Simulation summary

At the r²SCAN, from the optical spectrum level, Hf<sub>4</sub>PdCu [No. 123] shows a plasma frequency of the conduction electrons of 3.60 eV. At the r²SCAN, from the optical spectrum level, Sn<sub>5</sub>SbTe<sub>4</sub> [No. 139] shows a plasma frequency of the conduction electrons of 3.11 eV. According to r²SCAN, from the optical spectrum, Zr<sub>5</sub>Al<sub>3</sub>N [No. 193] (wavelength: 920, thickness: 10) has a plasma frequency of the conduction electrons of 2.77 eV. According to r²SCAN+rVV10, from the optical spectrum, Zr<sub>2</sub>Ga<sub>3</sub> [No. 43] has a plasma frequency of the conduction electrons of 3.32 eV. According to r²SCAN, from the optical spectrum, D8m pentatungsten trisilicide has a plasma frequency of the conduction electrons of 3.67 eV. According to r²SCAN, from the optical spectrum, Dy<sub>2</sub>Fe<sub>3</sub>Ni [No. 166] (wavelength: 633, thickness: 10) has a plasma frequency of the conduction electrons of 3.49 eV. At the r²SCAN, from the optical spectrum level, CrTi3Te6 [C2/m] (wavelength: 633, thickness: 10) shows a plasma frequency of the conduction electrons of 1.13 eV. At the r²SCAN+rVV10, from the optical spectrum level, In<sub>5</sub>Te<sub>3</sub> [No. 63] shows a plasma frequency of the conduction electrons of 2.78 eV.